Simulation summary

Within HSE, In on the Au site (12-fold site) in AlAu5Mg (space group P4/mmm) (1 of 20 replaced) is found to have a substitution energy of 0.2 eV.
Within MS-B86bl, Hf on the Sc site (12-fold site) in Sc6Te2Zn (space group P-62m) (1 of 18 replaced) (remark: doubtful: it includes the strain energy of another functional's geometry) is found to have a substitution energy of 0.3 eV.
Ni on the Ag site (next to 7 Ag, 2 Au and 2 Ga) in Ag7Au3Ga (space group P3) (1 of 21 replaced) was studied in r²SCAN, where its substitution energy equals 0.5 eV.
Cl on the Se site (next to 2 Hf and 1 Te) in a sheet of HfSe4Te (1 of 24 replaced) was studied in optPBE-vdW (remark: doubtful: it includes the strain energy of another functional's geometry), where its substitution energy equals -0.5 eV.
Ge on the Bi site in BiLaO2Te (space group I4mm) (1 of 5 replaced) was studied in r²SCAN, where its substitution energy equals 1.0 eV.
Within GGA-PBEsol, Ga on the Pd site (site 1 of 4) in keithconnite (Pd20Te7) (1 of 20 replaced) is found to have a substitution energy of -0.3 eV.
Within MACE-MPA-0 (machine-learned potential), In on the Si site in monoclinic strontium orthosilicate (1 of 4 replaced) is found to have a substitution energy of 7.1 eV.
In substituting for Hg in HgZnO2 (space group I-42d) (1 in 8) was studied in DFT-LDA (remark: doubtful: it includes the strain energy of another functional's geometry), where its substitution energy equals -3.0 eV.
Within PET-OMat-S (machine-learned potential), Sn on the In site (next to 4 N) in AlIn3N3P (space group P3m1) (1 of 12 replaced) is found to have a substitution energy of 0.7 eV.
Within r²SCAN, Au on the Pt site in Ag2Cu3Pt (space group Cm) (1 of 9 replaced) is found to have a substitution energy of 0.4 eV.
Within MACE-MPA-0 (machine-learned potential), Ga substituting for Sn (10-fold site) in Pd2AgSn4 (space group R-3m) (1 in 16) is found to have a substitution energy of -0.1 eV.
Pd on the Cu site in T′-lanthanum cuprate (space group I4/mmm) (1 of 5 replaced) was studied in optB88-vdW (remark: doubtful: it includes the strain energy of another functional's geometry), where its substitution energy equals 0.4 eV.
As substituting for N in Ba2NH (space group P-3m1) (1 in 9) was studied in GGA-PBEsol, where its substitution energy equals 0.3 eV.
Within r²SCAN, La on the Pu site in rock-salt plutonium monobismuthide (1 of 16 replaced) (remark: doubtful: it includes the strain energy of another functional's geometry) is found to have a substitution energy of -2.1 eV.
As substituting for S (site 1 of 3) in HfSn2S6 (space group P-3m1) (1 in 24) was studied in r2SCAN+D3(BJ), where its substitution energy equals 2.2 eV.
Within r²SCAN, Co on the Ni site (next to 4 Mo and 8 Pt) in MoNi3Pt4 (space group C2/m) (1 of 12 replaced) is found to have a substitution energy of -0.1 eV.
Within GGA-PBEsol, Ru substituting for Si (site 3 of 3) in Fe11Si5 (space group Pm-3m) (1 in 10) is found to have a substitution energy of 2.6 eV.
Within PET-MAD-S 1.6 (machine-learned potential), Zr substituting for Ta (site 1 of 2) in TaIr3 (space group R-3m) (1 in 12) is found to have a substitution energy of -0.3 eV.
Within r2SCAN+D3(BJ), Lu on the Ba site in Ba2IrO4 (space group I4/mmm) (1 of 10 replaced) is found to have a substitution energy of -1.1 eV.
Within r²SCAN, As on the Ga site in CGa2Mo2 (space group P6_3/mmc) (1 of 16 replaced) (remark: doubtful) is found to have a substitution energy of -0.1 eV.
Within GGA-PBEsol, P on the N site (6-fold site) in CaN2Ti (space group Pmmn) (1 of 16 replaced) is found to have a substitution energy of 1.3 eV.
Ba on the Ta site (site 2 of 2) in 6R-tantalum diselenide (1 of 8 replaced) was studied in DFT-LDA (remark: doubtful: it includes the strain energy of another functional's geometry), where its substitution energy equals 2.4 eV.
Cd substituting for Li in LiBa2CuP2 (space group P-6m2) (1 in 4) was studied in PBEsol+D3(BJ) (remark: doubtful: it includes the strain energy of another functional's geometry), where its substitution energy equals 0.9 eV.
As on the Te site (site 3 of 4) in Mo3S4Te4V (space group Pm) (1 of 8 replaced) was studied in r2SCAN+D3(BJ), where its substitution energy equals 0.4 eV.